Task: estimate the r2SCAN+rVV10 result for the (0001) surface of AlTe (P63/mmc) (against: TiO2).
Answer: E_vac − E_VBM (semilocal DFT) 4.65 eV and χ (semilocal DFT) 3.91 eV

Task: estimate the r2SCAN+rVV10 result for the (0001) surface of Mo3Se2S20 (P1) (against: water).
Answer: E_vac − E_VBM (semilocal DFT) 6.00 eV and χ (semilocal DFT) 4.28 eV

Q: What does r2SCAN+rVV10 give for the (101) surface of KNa2NbS4 (P-421c) (against: InP) (remark: about 1.8 eV more on a face of like energy)?
A: The E_vac − E_VBM (semilocal DFT) is 4.51 eV and the χ (semilocal DFT) is 2.20 eV.

Task: estimate the DFT-r2SCAN result for a Ca2ScAlO5(001) slab (Pnma, no. 62) (remark: about 0.3 eV less on a face of like energy).
Answer: E_vac − E_VBM (semilocal DFT) 6.04 eV and χ (semilocal DFT) 1.80 eV

Task: estimate the r2SCAN+rVV10 result for the (100) surface of CsTaO3 (Fd-3m).
Answer: E_vac − E_VBM (semilocal DFT) 6.15 eV and χ (semilocal DFT) 2.53 eV

Task: estimate the DFT-r2SCAN result for the (010) surface of LiInSeS (Pmc21).
Answer: E_vac − E_VBM (semilocal DFT) 6.12 eV and χ (semilocal DFT) 3.92 eV

Q: What does r2SCAN+rVV10 give for the (10-1) surface of Rb2WS4 (P21/m) (against: water)?
A: The E_vac − E_VBM (semilocal DFT) is 4.85 eV and the χ (semilocal DFT) is 2.53 eV.

Q: What does r2SCAN+rVV10 give for the (001) surface of Cd7Zn2S8Cl2 (P-4m2)?
A: The E_vac − E_VBM (semilocal DFT) is 7.17 eV and the χ (semilocal DFT) is 5.34 eV.